GeBiTe3 (space group R-3); optB88-vdW; V/N: 34.5 A^3/atom
rhombohedral FrKI2 (space group #166); AM05; V/N: 53.8 A^3/atom
orthorhombic Mg2Zn2S3Te (space group #38), -2.4% uniaxial strain along [010]; r²SCAN+D3(BJ); V/N: 22.8 A^3/atom
rhombohedral Zr2VAl3 (space group #166), +1.2% uniaxial strain along [0001]; DFT-PBEsol; V/N: 17.4 A^3/atom